{"formula": "KGeWO5", "sg": "C2/c, monoclinic", "xc": "r2SCAN+U", "electron effective mass [m_0]": 1.90}
{"formula": "FePd3Au2", "sg": "Cmmm, orthorhombic", "xc": "r²SCAN", "C11 [GPa]": 215, "C12 [GPa]": 120, "C13 [GPa]": 163, "C22 [GPa]": 218, "C23 [GPa]": 160, "C33 [GPa]": 197}
{"formula": "Sr2MnPt3Ge4", "sg": "P-4m2, tetragonal", "xc": "r²SCAN", "Mn NQCC (absolute value) [MHz]": 13.7, "highest ν_NQR(Mn) [MHz]": 4.10}
{"formula": "Hf5NbRu6", "sg": "Immm, orthorhombic", "xc": "r²SCAN", "5d orbital population per Hf atom (occupied states)": 2.9, "band center ε_5d − E_F of occupied Hf states [eV]": -3.36, "4d orbital population per Nb atom (occupied states)": 4.0, "band center ε_4d − E_F of occupied Nb states [eV]": -3.43, "4d orbital population per Ru atom (occupied states)": 7.3, "band center ε_4d − E_F of occupied Ru states [eV]": -3.23}
{"formula": "SrVF7", "sg": "P21/m, monoclinic", "xc": "r²SCAN", "V/N [A^3/atom]": 12.2}
{"formula": "RhGeTe4", "sg": "Cmc21", "xc": "r2SCAN+rVV10", "density of states at the Fermi level with spin-orbit coupling [per eV per atom]": 0.30}
{"formula": "perovskite MnSnO3", "sg": "Pnma, orthorhombic", "xc": "r2SCAN+SOC", "MCA constant [MJ/m³]": 0.16, "magnetocrystalline anisotropy energy [meV per magnetic atom]": 0.059}
{"formula": "Cs6AmS4", "sg": "P63mc, hexagonal", "xc": "r2SCAN+rVV10", "n-type DOS effective mass [m_0]": 0.80, "conduction band effective density of states N_c at 300 K [per cm³]": 1.8e+19, "splitting between the lowest CB and the next like-spin CB [eV]": 0.64, "m*_DOS,h [m_0]": 25, "N_v at 300 K [per cm³]": 3.2e+21, "E(VB) − E(VB−1) in the spin channel of the valence-band maximum [eV]": 0.00}
{"formula": "ZrNiSi2", "sg": "Cmcm, orthorhombic", "xc": "r²SCAN", "formation energy from the elements [eV/atom]": -0.77}
{"formula": "NaTlZnCl4", "sg": "P21/m", "xc": "r2SCAN+rVV10", "formation energy from the elements [eV/atom]": -1.57}
{"formula": "Cs2PdBr2F4", "sg": "I4/mmm, tetragonal", "xc": "r2SCAN+rVV10", "electric field gradient (EFG) V_zz at cesium nuclei [×10²¹ V/m²]": 8.12, "Cs-site field-gradient asymmetry parameter": 0.00, "Cs NQCC (absolute value) [MHz]": 0.673, "highest ν_NQR(Cs) [MHz]": 0.144, "electric field gradient (EFG) V_zz at bromine nuclei [×10²¹ V/m²]": 59.1, "Br-site field-gradient asymmetry parameter": 0.00}
{"formula": "Na3ZnH5", "sg": "I4/mcm", "xc": "HSE", "calculated minimum vertical gap between the valence and conduction bands [eV]": 5.03, "calculated band gap with SOC [eV]": 4.45}
{"formula": "Cs3Tm3NpS8", "sg": "R-3m, rhombohedral", "xc": "HSE", "remark": "4f levels left out", "calculated energy gap [eV]": 2.92}
{"formula": "Ta2Mn3Os", "sg": "R-3m", "xc": "r²SCAN", "resistivity–mean free path product along the worst axis [×10⁻¹⁶ Ω m²]": 15.4}
{"formula": "CuSnAs2", "sg": "Pmn21, orthorhombic", "xc": "r²SCAN", "real part of the dielectric constant at a wavelength of 633 nm": 2.9, "ε_2 at 633 nm": 11}
{"formula": "C8H10ClN3O", "sg": "P-1, triclinic", "xc": "r2SCAN+rVV10 shifted to the HSE06 gap", "energy at which direct absorption first reaches 1 per micrometre [eV]": 3.75, "calculated absorption onset relative to the band gap [eV]": 0.06, "energy at which direct absorption first reaches 10 per micrometre [eV]": 3.76, "direct-transition absorption coefficient α(589 nm) [per μm]": 0.00, "ideal PCE at 0.5 μm absorber thickness (direct transitions only) [%]": 0.4}